[HSE] MoInO4 (space group P-3m1): formation energy from the elements = -1.80 eV/atom
[mBEEF] Sn2Re2S3Te5 (space group P3m1, No. 156) (remark: doubtful: it includes the strain energy of another functional's geometry): formation energy from the elements = 0.16 eV/atom
[GGA-PBEsol] Co3Ru2Si5 (space group C2/m, No. 12): formation energy from the elements = -0.56 eV/atom
[HSE] Ir2Mo2Si3Ge (space group P4mm, No. 99): formation energy from the elements = -0.21 eV/atom